Computed values

Task: estimate the LAK result for B2 MgAu in Pm-3m (at 8 GPa).
Answer: density of states within about 0.2 eV of the Fermi level 0.247 states/eV per atom and mean Fermi velocity 13.99 10⁵ m/s

Q: What does GFN1-xTB (tight binding) give for rutile titanium(IV) oxide (at 12 GPa)?
A: The mean electron mass is 1.00 m_e.
As measured, TiO2 (anatase, I41/amd) at ambient pressure has an electron mass of 1 m_e (approximate).

Q: What does DFT-PBE give for CaLiAs in P-62m?
A: The hole mass (harmonic mean over directions) is 0.273 m_e, the shear modulus (Hill average) is 36.51 GPa, the Young's modulus (Hill average) is 86.03 GPa, the elastic constant C11 is 82.42 GPa and the elastic constant C12 is 19.71 GPa.

Task: estimate the WC result for Li2AuGe in F-43m.
Answer: density of states within about 0.2 eV of the Fermi level 0.266 states/eV per atom and mean Fermi velocity 9.467 10⁵ m/s

Q: What does DFT-PBEsol give for wurtzite zinc monosulfide (-2% uniaxial strain along [11-20])?
A: The mean transverse strain is 0.584 %.

Task: estimate the DFT-HSE06 result for ordered Hg0.5Zn0.5Se in P3m1 (on the lattice of HgZnS2).
Answer: computed band gap 1.19 eV

Q: What does PBE+D3(BJ)+U give for K2HgSiSe4 in I-4?
A: The mean electron mass is 0.31 m_e.

Task: estimate the DFT-PBE result for MoRe2O9 in P4/mmm.
Answer: energy of formation -1.76 eV/atom

Task: estimate the DFT-PBEsol result for Al2NP in P-6m2.
Answer: hole mass (harmonic mean over directions) 1.286 m_e

Task: estimate the DFT-r2SCAN result for YLuAl2O6 in P-3m1.
Answer: mean electron mass 0.40 m_e

Task: estimate the DFT-PBEsol result for a sheet of HfSeTe.
Answer: density of states within about 0.2 eV of the Fermi level 0.244 states/eV per atom

Task: estimate the DFT-PBE result for ordered Mg0.125Zn0.875O in Pm.
Answer: computed band gap 0.98 eV